{"compound": "Ir_Ta substitutional defect in amorphous Ta50N32O18", "system": "site average", "method": "PBEsol on r2SCAN geometries", "remark": "not checked against measurements; a learned potential made the glass; some hops end in hardly any well; some hops differ from the host atom's; other atoms move most in some hops; sites were chosen for an easy hop of the host's atom", "vacancy-mechanism activation energy referenced to Ta self-diffusion, ΔEm − Eb with Eb positive for attraction [eV]": 0.19}
{"compound": "Cu_Ta substitutional defect in amorphous Ta50C25N25", "system": "site average", "method": "DFT-r2SCAN", "remark": "not checked against measurements; a learned potential made the glass; some hops differ from the host atom's; only 1 site gave a value; sites were chosen for an easy hop of the host's atom", "vacancy-mechanism activation energy referenced to Ta self-diffusion, ΔEm − Eb with Eb positive for attraction [eV]": -0.51}
{"compound": "Ag_Ta substitutional defect in amorphous Ta4N5", "system": "site average", "method": "PBEsol on r2SCAN geometries", "remark": "not checked against measurements; a learned potential made the glass; some hops differ from the host atom's; only 1 site gave a value; sites were chosen for an easy hop of the host's atom", "vacancy-mechanism activation energy referenced to Ta self-diffusion, ΔEm − Eb with Eb positive for attraction [eV]": 0.62}
{"compound": "W_Ta substitutional defect in amorphous Ru50Ta50", "system": "site average", "method": "DFT-r2SCAN", "remark": "this method missed its lab check; a learned potential made the glass; only 1 site gave a value; sites were chosen for an easy hop of the host's atom", "vacancy-mechanism activation energy referenced to Ta self-diffusion, ΔEm − Eb with Eb positive for attraction [eV]": 0.10}